Computed values

PET-OMAD-S+D3(BJ) (machine-learned potential) run on GaAlSe2 (Cm, #8) finished: lowest q = 0 optical phonon frequency ν_opt (minus sign if imaginary) = 48.21 cm^-1
DFT-PBEsol run on AlHgSbSe (R3m, #160) finished: lowest q = 0 optical phonon frequency ν_opt (minus sign if imaginary) = 28.88 cm^-1
PET-OMat-S (machine-learned potential) run on Al5Cu2Ni2Co (P4mm, #99) finished: lowest q = 0 optical phonon frequency ν_opt (minus sign if imaginary) = 86.61 cm^-1
DFT-PBEsol run on Ti3VTe6 (R-3) finished: lowest q = 0 optical phonon frequency ν_opt (minus sign if imaginary) = 81.78 cm^-1